FeAg3F7 [Cm], Pd substituting for Ag (7-fold site), 1 in 9 by DFT-r2SCAN -> lattice parameter a 7.952 Å, unit cell dimension b 7.113 Å, unit cell dimension c 6.311 Å, mean dopant–neighbour distance over the 7 closest atoms 2.370 Å, relative change in volume per atom 0.808 %